With DFT (r2SCAN), we obtain for SrO (strontia) (P6₃/mmc, No. 194) (starting from the wurtzite structure) a relative energy (rocksalt phase = 0) of 86.31 meV/atom.